Simulation summary

| crystal | symmetry | case | functional | remark | result | experiment |
|---|---|---|---|---|---|---|
| Ta2MoIr | No. 123 | - | DFT-PBEsol | - | elastic Debye temperature θD 312.9 K | - |
| Al4NPAs2 | No. 115 | - | TASK | - | CBM effective mass 0.26 m_e | - |
| In4N2PAs | No. 156 | - | DFT-r2SCAN | without LO-TO splitting | top zone-centre optical mode 530 1/cm | - |
| MoCo2 | No. 71 | +3% (001) biaxial strain, out-of-plane dimension fixed | PET-OMat-S (machine-learned potential) | - | strain-induced change in total energy 32.09 meV per atom; mean in-plane normal stress in the tension-positive convention 13.27 GPa | - |
| Bi2STeI2 | No. 156 | - | optB88-vdW | - | cell volume per atom 36.1 A^3/atom | - |
| SrGa2S4 (strontium thiogallate) | No. 97 | - | DFT-HSE06 | - | computed E_gap 3.87 eV | SrGa2S4 (orthorhombic, Fddd): band gap = 4.4 eV |
| MgLu2O4 | Imma | - | PET-OMAD-S (machine-learned potential) | - | shear modulus (VRH average) 23.69 GPa; Young's modulus (Voigt–Reuss–Hill average) 65.58 GPa; Poisson's ratio (Hill) 0.384; polycrystalline longitudinal sound velocity 3.969 km/s; vt (polycrystal) 1.723 km/s; elastic Debye temperature θD 246.2 K | - |
| SnPbGe2Si8 | P1 | -1.2% biaxial strain in the (010) plane | DFT-HSE06 | - | computed direct band gap 1.009 eV; strain-induced change in total energy 3.581 meV per atom; mean in-plane normal stress in the tension-positive convention -2.114 GPa | - |
| Al5Sb3As2 | No. 8 | - | optB86b-vdW | doubtful | CBM effective mass 0.39 m_e | - |
| K2NiF4-type dicalcium silicate | - | - | DFT-HSE06 | - | cell parameter a 3.570 Å; lattice constant c 11.65 Å; ρ_calc 3.852 g cm⁻³; average nearest-neighbor distance ⟨dNN⟩ 1.944 Å; mean separation ⟨d⟩ between silicon and its 6 closest neighbors 1.791 Å | a = 3.564, c = 11.66 Å (K2NiF4 type, synthesized at 22-26 GPa, powder X-ray diffraction); Ca2SiO4 (phase not stated): density = 3.27 g/cm³ (monoclinic) |
| Al2SbBi | No. 115 | - | DFT-r2SCAN | - | computed E_gap 0.99 eV | - |
| ZnCd3S4 | No. 215 | - | HISS | doubtful: it includes the strain energy of another functional's geometry | energy of mixing ΔE_mix (reference states: ZnS and CdS, both in space group F-43m) 11.70 meV per atom | - |
| ZrAuAl | Amm2 | - | DFT-HSE06 | - | cell volume per atom 18.4 A^3/atom | - |
| TiCrRu5Ir | No. 38 | under 8 GPa | TM | - | D(E) averaged from about 0.2 eV below to about 0.2 eV above EF 1.010 states/eV per atom | - |
| ScSbTi4O11 | Cm | - | DFT-HSE06 | - | highest Gamma-point phonon wavenumber of the calculated cell 955.1 1/cm | - |
| LaN2 | C2/c | - | r²SCAN+SOC | - | D(E) averaged from about 0.2 eV below to about 0.2 eV above EF 0.498 states/eV per atom | - |
| Ba2PCl | R-3m | - | DFT-PBEsol | without LO-TO splitting | top zone-centre optical mode 223 1/cm | - |
| VMoP2 | Pmc21 | - | DFT-PBEsol | - | bulk elastic modulus 195 GPa | - |
| SrZrGe2O7 | No. 5 | - | DFT-r2SCAN | - | CBM effective mass 0.49 m_e | - |
| BiGeSbSe4 | No. 160 | - | DFT (LDA) | - | shear modulus (VRH average) 31.39 GPa; Young's modulus (Voigt–Reuss–Hill average) 77.38 GPa; C11 101.8 GPa; C12 28.10 GPa; C13 30.89 GPa | - |
| MoNb2AlC2 | P3m1 | - | DFT-r2SCAN | - | cell volume per atom 13.1 A^3/atom | - |
| BiSO3F | No. 11 | - | GW (G0W0@HSE06) | - | computed direct band gap 5.808 eV | - |
| SnBi4S7 | No. 164 | - | rVV10 | - | heat of formation -0.51 eV per atom | - |
| CaYS2 | P4/mmm | - | DFT-PBEsol | without LO-TO splitting | top zone-centre optical mode 302 1/cm | - |